* aluminum on the hafnium site near the interface of a-HfO2 on a-Al2O3, distance to interface 2 = 2.2 Å, in a-HfO2, O coordination number 6: HISS (remark: one site in one model; shallow levels aren't counted) stable charge with the Fermi level at the VBM of amorphous HfO2 1 e, stable charge with the Fermi level at the CBM of amorphous HfO2 -1 e